Calculated properties

CuBe2GaTe4 (space group I-42m), (102) surface; r²SCAN+rVV10; surface energy: 0.54 J/m²
ScRuSi (space group Pnma), (112) surface; DFT (r2SCAN); surface energy: 1.82 J/m²